First-principles data

| Compound | Symmetry | Functional | Remark | Result |
|---|---|---|---|---|
| TaMo5 | P-3m1 | PET-MAD-S 1.6 (machine-learned potential) | - | C44 96.38 GPa; Poisson's ratio νH in the Hill approximation 0.276; polycrystalline P-wave velocity 5.127 km s⁻¹; transverse wave speed cT in a polycrystalline solid 2.850 km s⁻¹; Debye temperature (elastic) 374.6 K |
| Sr2Ag6In | P-3m1 | PET-MAD-S 1.6 (machine-learned potential) | - | C44 18.95 GPa; Poisson's ratio νH in the Hill approximation 0.393; polycrystalline P-wave velocity 3.075 km s⁻¹; transverse wave speed cT in a polycrystalline solid 1.290 km s⁻¹; Debye temperature (elastic) 152.3 K |
| Ti₂CuAl₃ | No. 194 | EAM (force field) | doubtful: it relaxed to a cell whose proportions differ from the given one's by over 8% | C44 19.13 GPa; maximum zone-centre phonon frequency ω_max of the modelled cell 423.3 1/cm; Poisson's ratio νH in the Hill approximation 0.362; polycrystalline P-wave velocity 4.908 km s⁻¹; transverse wave speed cT in a polycrystalline solid 2.281 km s⁻¹; Debye temperature (elastic) 302.9 K |
| CuIn₄AlSe₈ | No. 111 | PET-MAD-S 1.6 (machine-learned potential) | - | C44 26.81 GPa; Poisson's ratio νH in the Hill approximation 0.261 |
| Zr4TaN4 | I4/m | PET-MAD-S 1.6 (machine-learned potential) | - | C44 106.8 GPa; Poisson's ratio νH in the Hill approximation 0.253; polycrystalline P-wave velocity 6.675 km s⁻¹; transverse wave speed cT in a polycrystalline solid 3.839 km s⁻¹; Debye temperature (elastic) 539.8 K |
| Y3NiZn2Al3 | P-62m | SevenNet-0 (machine-learned potential) | - | C44 25.57 GPa; Poisson's ratio νH in the Hill approximation 0.369; polycrystalline P-wave velocity 4.592 km s⁻¹; transverse wave speed cT in a polycrystalline solid 2.095 km s⁻¹; Debye temperature (elastic) 260.9 K |
| Ag2ZnSnS4 | I-42m | r2SCAN meta-GGA | - | C44 22.81 GPa; Poisson's ratio νH in the Hill approximation 0.368; polycrystalline P-wave velocity 4.237 km s⁻¹; transverse wave speed cT in a polycrystalline solid 1.938 km s⁻¹; Debye temperature (elastic) 228.9 K |
| W₆Ag | No. 148 | PET-OMAD-S (machine-learned potential) | - | C44 87.16 GPa; Poisson's ratio νH in the Hill approximation 0.344; polycrystalline P-wave velocity 4.711 km s⁻¹; transverse wave speed cT in a polycrystalline solid 2.297 km s⁻¹; Debye temperature (elastic) 306.4 K |
| Ti₃WRu₄ | No. 166 | SevenNet-0 (machine-learned potential) | - | C44 44.31 GPa; Poisson's ratio νH in the Hill approximation 0.403; polycrystalline P-wave velocity 5.352 km s⁻¹; transverse wave speed cT in a polycrystalline solid 2.160 km s⁻¹; Debye temperature (elastic) 296.7 K |
| NbCoSi | No. 189 | MACE-MPA-0 (machine-learned potential) | - | C44 171.5 GPa; maximum zone-centre phonon frequency ω_max of the modelled cell 412.0 1/cm; Poisson's ratio νH in the Hill approximation 0.291; polycrystalline P-wave velocity 6.992 km s⁻¹; transverse wave speed cT in a polycrystalline solid 3.795 km s⁻¹; Debye temperature (elastic) 530.3 K |
| BeAg₂SnSe₄ | No. 121 | PET-OMAD-S (machine-learned potential) | - | C44 24.86 GPa; Poisson's ratio νH in the Hill approximation 0.361; polycrystalline P-wave velocity 3.739 km s⁻¹; transverse wave speed cT in a polycrystalline solid 1.741 km s⁻¹; Debye temperature (elastic) 203.0 K |
| Y3Au2Al7 | R-3m | MACE-MPA-0 (machine-learned potential) | - | C44 46.18 GPa; Poisson's ratio νH in the Hill approximation 0.278 |
| HfSHBr | No. 160 | MACE-MPA-0+D3(BJ) (machine-learned potential) | - | C44 10.80 GPa; Poisson's ratio νH in the Hill approximation 0.294 |
| MgAu₄CuAl₂ | No. 166 | PET-OMAD-S (machine-learned potential) | - | C44 20.27 GPa; Poisson's ratio νH in the Hill approximation 0.413; polycrystalline P-wave velocity 3.491 km s⁻¹; transverse wave speed cT in a polycrystalline solid 1.345 km s⁻¹; Debye temperature (elastic) 181.5 K |
| Mg₂Pb₂SnS₅ | No. 166 | DFT (PBEsol) | - | C44 48.19 GPa; Poisson's ratio νH in the Hill approximation 0.278; polycrystalline P-wave velocity 4.449 km s⁻¹; transverse wave speed cT in a polycrystalline solid 2.469 km s⁻¹; Debye temperature (elastic) 292.3 K |
| YSc2Pd3 | P4/mmm | SevenNet-0 (machine-learned potential) | - | C44 22.25 GPa; Poisson's ratio νH in the Hill approximation 0.427; polycrystalline P-wave velocity 4.187 km s⁻¹; transverse wave speed cT in a polycrystalline solid 1.496 km s⁻¹; Debye temperature (elastic) 188.0 K |
| KLiPdCl₆ | No. 149 | PET-OMat-S (machine-learned potential) | - | C44 6.30 GPa; Poisson's ratio νH in the Hill approximation 0.298; polycrystalline P-wave velocity 3.079 km s⁻¹; transverse wave speed cT in a polycrystalline solid 1.652 km s⁻¹; Debye temperature (elastic) 181.2 K |
| BaNi₂Si | No. 194 | SevenNet-l3i5 (machine-learned potential) | - | C44 12.25 GPa; Poisson's ratio νH in the Hill approximation 0.338; polycrystalline P-wave velocity 4.316 km s⁻¹; transverse wave speed cT in a polycrystalline solid 2.135 km s⁻¹; Debye temperature (elastic) 262.3 K |
| TiWMoAl | No. 216 | DFT (PBEsol) | - | C44 98.84 GPa; Poisson's ratio νH in the Hill approximation 0.401 |
| ordered Hf₀.₃₇₅Zr₀.₆₂₅N | No. 156 | PET-MAD-S 1.6 (machine-learned potential) | - | C44 146.3 GPa; Poisson's ratio νH in the Hill approximation 0.202 |
| Pt₂NiCu₃ | No. 141 | MACE-MPA-0 (machine-learned potential) | - | C44 86.08 GPa; Poisson's ratio νH in the Hill approximation 0.347; polycrystalline P-wave velocity 4.259 km s⁻¹; transverse wave speed cT in a polycrystalline solid 2.062 km s⁻¹; Debye temperature (elastic) 292.3 K |
| Ti₄CoZn₃ | No. 123 | PET-OMat-S (machine-learned potential) | - | C44 45.25 GPa; Poisson's ratio νH in the Hill approximation 0.375; polycrystalline P-wave velocity 5.135 km s⁻¹; transverse wave speed cT in a polycrystalline solid 2.299 km s⁻¹; Debye temperature (elastic) 313.3 K |
| Mg₂SeCl₂ | No. 164 | MACE-MPA-0+D3(BJ) (machine-learned potential) | - | C44 17.43 GPa; Poisson's ratio νH in the Hill approximation 0.181; polycrystalline P-wave velocity 4.442 km s⁻¹; transverse wave speed cT in a polycrystalline solid 2.773 km s⁻¹; Debye temperature (elastic) 328.5 K |
| ordered Co₄Zn₀.₅Cd₀.₅Si₃ | No. 146 | PET-OMat-S (machine-learned potential) | - | C44 78.21 GPa; maximum zone-centre phonon frequency ω_max of the modelled cell 413.7 1/cm; mixing enthalpy with respect to R3 Co₄ZnSi₃ and R3 Co₄CdSi₃ 5.061 meV per atom; Poisson's ratio νH in the Hill approximation 0.310; polycrystalline P-wave velocity 6.289 km s⁻¹; transverse wave speed cT in a polycrystalline solid 3.300 km s⁻¹ |